Calculated properties

Crystal	Space group	Functional	Result	lab value
orthorhombic Mg2GeO4	#36	GGA-PBEsol	lowest optical phonon at the zone centre (negative if imaginary) 65.78 cm⁻¹; mean electronic relative permittivity 3.708; long-wavelength refractive index (mean over directions) 1.926	Mg2GeO4 (spinel, Fd-3m): refractive index 1.768 (at 589 nm)
hexagonal AlPtMg2	#194	GGA-PBEsol	lowest optical phonon at the zone centre (negative if imaginary) 72.92 cm⁻¹	-
SrLaPt2Ge6	Amm2	r²SCAN	lowest optical phonon at the zone centre (negative if imaginary) 69.82 cm⁻¹	-
tetragonal Ni7Ag	#123	r²SCAN	lowest optical phonon at the zone centre (negative if imaginary) 73.96 cm⁻¹	-